When PdCu₄Sb [F-43m] is calculated with hybrid DFT (HSE06) (remark: without LO-TO splitting), the maximum zone-center phonon frequency (no LO-TO splitting) is 311 cm-1.
We ran r²SCAN+D3(BJ) on H2InIBr4 [P1] and found that its ρ_calc is 3.831 g cm⁻³, its average nearest-neighbor distance ⟨dNN⟩ is 1.965 Å, its lattice constant a is 5.479 Å, its b-axis length is 7.086 Å, its lattice parameter c is 7.241 Å and its average nearest-neighbor distance for iodine atoms is 1.628 Å.
We ran hybrid DFT (HSE06) on TiIr₄Pt [F-43m] and found that its N(E) within ~0.2 eV of EF is 0.856 states/eV per atom.
We ran DFT (PBEsol) on CoPdNi4 [Cmmm] and found that its K0 is 224 GPa.
We ran AM05 on BaSrNi₂Si₂ [Imma] and found that its E_form is -0.52 eV atom⁻¹.
When BaYF₅ [P4/mmm] (biaxially strained by -2.25% in the (001) plane, cell otherwise fixed) is calculated with HSE06+BSE, the Eb (lowest direct exciton) is 1.174 eV and the refractive index at 589 nm including excitonic effects is 1.700.
We ran revTPSS on MoRu₅Al₄ [P4/mmm] and found that its atomic volume is 13.5 Å^3/atom.
When Fe₂Pt [Cmmm] (at the lattice parameters of Fe₂Co) is calculated with EAM (force field) (remark: without LO-TO splitting), the maximum zone-center phonon frequency (no LO-TO splitting) is 334 cm-1.